Simulation summary

Formula, Space group, System, Functional, Remark, Result
hexagonal lanthanum sesquioxide, -, "Sr_La-Al_La, charge 0, spin 1/2, about C1 symmetry, nucleus: La with 7 O at 2.36 to 2.78 Å, 2.71 Å from the atom with the most spin", HSE06 hybrid DFT, "a lower, rearranged state exists", net spin on the atom (in its Voronoi cell) -0.005 electrons; net p spin on the atom (in its PAW sphere) -0.001 electrons; net d spin on the atom (in its PAW sphere) -0.002 electrons; net f spin on the atom (in its PAW sphere) -0.001 electrons
the reaction SiH3N(CH3)2* → N(CH3)2* + SiH3* on Ni/Si-terminated NiSi(111) precovered with 1.9 (Cp) per nm², -, 1.54 nm² cell, optB88-vdW//rev-vdW-DF2, "the same calculation in rev-vdW-DF2 missed its lab check on clean surfaces' barriers; a lower path, on which other bonds change too, may exist; any barrier to entering the layer is left out", energy of the transition state relative to the gas-phase reactant -0.45 eV
"dissociation of adsorbed SiHCl3 into adsorbed SiCl3 and H on the Cl-covered, Si-terminated NiSi2(111) surface (8.7 Cl nm⁻²)", -, 1.15 nm² surface supercell, harmonic transition-state theory on optB88-vdW//rev-vdW-DF2, "the same calculation in rev-vdW-DF2 missed its lab check on clean surfaces' barriers; the barrier may be too high, as the path starts above the reactants' lowest state; the surface itself rearranges; the layer rearranges into a higher form than its reference, and a lower one may exist; may be too fast, as any rise to the separated fragments isn't counted", "log10 of the reaction probability per collision from the gas (300 °C, if the layer doesn't block it) -22.6"
4H-carborundum, -, "Cl_C-B_Si, 4H polytype, charge -1, spin 1/2, on the hexagonal site of C and the quasi-cubic site of Si, about C1 symmetry, nucleus: Si with 3 C at 1.83 to 1.84 Å and 1 Cl at 2.44 Å, with the most spin", PBEsol on HSE06 geometries, the isotropic part lacks core polarization, isotropic ²⁹Si hyperfine coupling a -96.5 MHz; axial ²⁹Si hyperfine coupling b (A∥ = a + 2b) -34.7 MHz
amorphous ternary oxide containing gallium and zinc in a mole ratio of 1 to 2, -, "Ga atom (with a share of the trapped electrons; neighbours O at 1.91, 1.93 and 2.00 Å; nearest metal Zn at 2.47 Å; 1.42 Å from the defect) at an O vacancy (charge 0; the missing O was bonded to 1 Ga and 3 Zn; nearest metals Ga at 1.4 Å, Zn at 2.0 Å, Zn at 2.4 Å, Zn at 2.5 Å and Ga at 3.4 Å)", r2SCAN meta-GGA, not checked against measurements; a learned potential made the glass; includes a lasting rearrangement of the glass; with the core hole its sign may differ, initial-state Ga 1s binding-energy shift (relative to its element's mean in the defect-free film) -0.19 eV; initial-state Ga 1s binding-energy shift (relative to the same atom without the defect) -0.70 eV
amorphous ternary oxide containing gallium and zinc in a mole ratio of 5 to 1, -, "O atom (bonded to 2 Ga and 1 Zn; 3.52 Å from the defect) at an O vacancy holding one H (charge -1; as H on metal; the missing O was bonded to 2 Ga and 2 Zn; nearest metals Zn at 1.6 Å, Ga at 1.8 Å, Ga at 2.1 Å, Zn at 2.2 Å and Ga at 3.2 Å)", r2SCAN meta-GGA, "not checked against measurements; a learned potential made the glass; metals trap two of the electrons; without the cell's charged background, about 0.2 eV higher per unit of positive charge; with the core hole its sign may differ", initial-state O 1s binding-energy shift (relative to its element's mean in the defect-free film) -0.78 eV; initial-state O 1s binding-energy shift (relative to the same atom without the defect) 0.11 eV
SrTiO3 in the cubic Pm-3m structure with 2.08% of the O atoms replaced by H (1.0×10²¹ cm⁻³), -, "periodically doped with neutral impurities, r2SCAN cell parameters from before doping, excluding SOC", r2SCAN meta-GGA, the same calculation in HSE06 missed its lab check, optical effective mass (undoped host with as many electrons in rigid bands) 0.737 m_e; unscreened plasma energy (undoped host with as many electrons in rigid bands) 1.40 eV
freestanding (101)-oriented nonpolar Pbcn HfO2 thin film with a thickness of 8 cation layers, -, "top and bottom surfaces each with 2 H2O added per 41 Å², Miller indices of the 4.9 × 5.7 × 5.2 Å cell", LDA on r2SCAN+rVV10 geometries, the same calculation in r2SCAN+rVV10 missed its lab check; the bare film is only metastable, "energy change from the bare film (per H2O taken up, negative if favorable) -1.978 eV"
O-vacancy–H complex near the interface of SiO2 on Si0.5Ge0.5(001) at its own relaxed lattice constant, -, 0.0 Å into the a-SiO2 from interface 1, HSE06 hybrid DFT, one site in one model; not checked against measurements, passivation reaction energy (negative if exothermic) exchanging atoms with H2 molecules (Fermi level at mid-gap of Si0.5Ge0.5) 0.96 eV
YAG (yttrium aluminium garnet), No. 230, "Cr_Al center, 16a site, CN = 6 (O), d_avg = 1.92 Å", r2SCAN with HSE06 band edges, less sure for a partly filled d or f shell; a charge may not be stable; an unsure finite-size correction; the carriers may be the host's own; the host's gap may be too narrow; this method missed its lab check, transition level above valence band (+3/+2) 0.05 eV; transition level below conduction band (+3/+2) 6.20 eV
reaction Ru(chd)(CO)3* → Ru(cyclo[CH2CHCHCHCHCH])(CO)3* + H* on Al-terminated RuAl(100) precovered with 1.9 CH3CH(CH2)CH3 per nm², -, "1.61 nm² cell, chd: 1,3-cyclohexadiene", harmonic transition-state theory on RPBE//rev-vdW-DF2, "any barrier to entering the layer is left out; may be too fast, as any rise to the separated fragments isn't counted", "log10 of the reaction probability per collision from the gas (300 °C, if the layer doesn't block it) -20.7"
H interstitial near the interface of fully strained In0.5Ga0.5As on InP(001), -, "3.4 Å into the InP from interface 1, bonded to 1 P at charge +1, bonded to 1 In at charge -1, Fermi level at the VBM of In0.5Ga0.5As, against H2 molecules", HISS, one site in one model; its depth differs with its charge; not checked against measurements, formation energy (charge +1) 0.42 eV; formation energy (charge -1) 2.49 eV
amorphous ternary oxide containing indium and zinc in a mole ratio of 1 to 2, -, "Zn atom (bonded to 4 O; 1.84 Å from the defect) at an O vacancy (charge +2; the missing O was bonded to 1 In and 3 Zn; nearest metals Zn at 1.8 Å, In at 2.5 Å, Zn at 2.5 Å, Zn at 2.6 Å and In at 3.3 Å)", r2SCAN meta-GGA, "not checked against measurements; a learned potential made the glass; includes a lasting rearrangement of the glass; without the cell's charged background, about 0.2 eV higher per unit of positive charge; with the core hole its sign may differ", initial-state Zn 1s binding-energy shift (relative to its element's mean in the defect-free film) 0.76 eV; initial-state Zn 1s binding-energy shift (relative to the same atom without the defect) 0.54 eV
dissociation of adsorbed Al(CH3)2Cl into adsorbed Al(CH3)Cl and CH3 on the Al/Sc-terminated Al3Sc(111) surface bearing 5.2 I atoms per nm², -, 1.16 nm² surface supercell, harmonic transition-state theory on r2SCAN+rVV10//rev-vdW-DF2, "the same calculation in rev-vdW-DF2 missed its lab check on clean surfaces' barriers; the layer rearranges into a higher form than its reference, and a lower one may exist; any barrier to entering the layer is left out; may be too fast, as any rise to the separated fragments isn't counted", "log10 of the reaction probability per collision from the gas (300 °C, if the layer doesn't block it) -5.5"
hydroxylated alpha-phase Al2O3 (0001) with 15.3 × 10¹⁴ bridging OH groups per cm², -, "C atom (in a molecule with no bond to the surface; bonded to 2 C and S) of intact adsorbed PhSH, at a coverage of 0.73/nm²", HSE06 ΔSCF on r2SCAN+rVV10 geometries, "its lab check passed, but had no case like this", "core-level C 1s binding energy (from the vacuum level of the adsorbate-free surface, calibrated to one measured line) 290.11 eV"
RhAl (rhodium aluminide), No. 221, "Al vacancy (V_Al) diffusion, self-diffusion, X-rich limits taken at the pure elements or where vacancies form spontaneously, without other compounds of the system", r2SCAN meta-GGA, this method missed its lab check; diffusion in real samples may be far faster, activation energy of diffusion with equilibrium vacancies (Rh-rich) 2.19 eV; activation energy of diffusion with equilibrium vacancies (Al-rich) 3.97 eV
reaction of the HF2⁻ anion with In(OH)2(H2O)–OIn(OH)2(H2O) (model compound for In2O3) that cleaves the In–O linkage in water, -, "explicit solvation by 3 further H2O, 1 mol dm⁻³ etchant, mechanism in which the metal first coordinates the new ligand", LC-ωPBE-D3(BJ)/SMD//B3LYP-D4, "this method missed its lab check; the change with temperature is unreliable; the metal has fewer neighbors than in many solids, so may react far more easily than its film; the metal may hold too few waters; ωB97M-V's barriers on metals are below measured ones; forms with a further bridge, which can be much lower, were left out", "log10 of the Eyring rate per bond in s⁻¹ (80 °C, 1 mol/L of etchant) 7.6"
"W grain-boundary diffusion in bcc Mo, Σ9 (114)/[1-10] symmetric tilt boundary", -, -, DFT (PBEsol), the same calculation in r2SCAN missed its lab check, energy of the substitutional W above the most stable state of W there 0.00 eV; energy of the pair of substitutional W and a vacancy on Mo sites above the most stable state of W there 1.63 eV; energy of the W interstitial or interstitialcy above the most stable state of W there 1.56 eV
crystalline InGaZnO4 (R3m) containing 7.7×10²⁰ cm⁻³ of substitutional W on 6.25% of the Zn positions, -, "Ga–Zn layer-segregated crystal, periodically repeated neutral dopant, fixed undoped r2SCAN cell, 3m-symmetric site, no spin–orbit coupling", LAK on r2SCAN geometries, not checked against measurements, magnetic moment per dopant 2.04 μB; magnetic moment on W 1.54 μB; magnetic moment on W's neighbors 0.12 μB
amorphous InGaZnO_x (In/Ga/Zn molar ratio 2/3/1), -, "O atom (bonded to 2 Ga and 1 Zn; 2.62 Å from the defect) at interstitial H (charge -1; as a hydroxyl; nearest metals Ga at 2.6 Å, Ga at 2.6 Å, Ga at 2.8 Å, Ga at 3.4 Å and Zn at 3.4 Å)", r2SCAN meta-GGA, "such values missed their lab check; a learned potential made the glass; it may ionize in a larger cell; metals trap two of the electrons, and in HSE06 such forms are almost never as stable as charge +1", quadrupole coupling C_Q of ¹⁷O 4.39 MHz; field-gradient asymmetry η 0.81
α-quartz silicon(IV) oxide, No. 154, "Na_i-Ge_Si, charge 0, spin 1/2, about C1 symmetry, nucleus: Na with 6 O at 2.19 to 2.41 Å, part of the defect, 2.76 Å from the atom with the most spin", HSE06 hybrid DFT, this charge is never the stable one, quadrupole coupling eQVzz/h of ²³Na -3.86 MHz; field-gradient asymmetry η 0.43; net spin on the atom (in its Voronoi cell) 0.001 electrons
interstitial H near the orthorhombic HfO2(100)/amorphous SiO2 interface, -, "6.4 Å into the amorphous SiO2 from interface 1, bonded to 1 O at charge +1, bonded to 1 Si at charge -1, Fermi level at the VBM of orthorhombic HfO2, against H2 molecules", HISS, one site in one model; its depth differs with its charge; not checked against measurements, formation energy (charge -1) 6.87 eV
Co/Si-terminated CoSi2(110) with adsorbed CH3N(CH3)CH2CH2N, -, -, RPBE//rev-vdW-DF2, the same calculation in rev-vdW-DF2 missed its lab check, "formation energy (against CH4(g), NH3(g) and H2(g)) 4.55 eV"
Ga3AlP4, P-43m, "interstitial Ti, an ordered alloy", DD-RSH-CAM, this charge state isn't settled, "distance from the Ti atom to its nearest neighbour, P (charge +3) 2.39 Å; distance from the Ti atom to its nearest neighbour, Ga (charge +2) 2.61 Å; distance from the Ti atom to its nearest neighbour, Ga (charge +1) 2.58 Å; distance from the Ti atom to its nearest neighbour, Ga (charge 0) 2.56 Å"